Calculated properties

Task: estimate the transition-state theory on rev-vdW-DF2//r2SCAN+rVV10 result for the reaction GeCl2(g) → GeCl2* (addition to dangling bonds; the Ge atom bridges the two sites) at the two atoms of one dimer (bare Si and bare Si) on otherwise H-covered Si(001)-2×1 (2.36 nm² cell) (remark: r2SCAN+rVV10 missed its lab check on barriers; a barrierless path may exist; a lower path may exist).
Answer: base-10 logarithm of the per-site rate (s⁻¹, per free site) of barrier crossing from the gas at 1 Torr and 1000 °C 4.3, log10 k (s⁻¹) for barrier crossing from the adsorbed state, 400 °C 3.4, log10 k (s⁻¹) for barrier crossing from the adsorbed state, 600 °C 5.6, log10 k (s⁻¹) for barrier crossing from the adsorbed state, 800 °C 6.9 and log10 k (s⁻¹) for barrier crossing from the adsorbed state, 1000 °C 7.8